Simulation summary

Task: estimate the r2SCAN result for MgTi$_6$Ru$_7$ in R-3.
Answer: net magnetization 0.00 Bohr magnetons per atom

Q: What does r2SCAN give for CaWB$_4$ in Cmmm?
A: The net magnetization is 0.00 Bohr magnetons per atom.

Q: What does r2SCAN give for V$_2$Ag$_6$C in P-3m1?
A: The net magnetization is 0.00 Bohr magnetons per atom.

Q: What does HSE06 give for Ca$_2$Si$_3$O$_8$ in P2$_1$/c?
A: The net magnetization is 0.00 Bohr magnetons per atom.